Simulation summary

| compound | case | theory | remark | ΔE<sub>B</sub>(O 1s) relative to the perfect crystal [eV] |
|---|---|---|---|---|
| sapphire (Al<sub>2</sub>O<sub>3</sub>) | point defect Ir<sub>i</sub>, charge +3, atom: O with 3 Al at 1.85 to 2.10 Å and 1 Ir at 1.98 Å, 2.0 Å from the defect | HSE06 ΔSCF on r2SCAN geometries | such values missed their lab check; metastable, as the same atoms form a lower defect | 1.49 |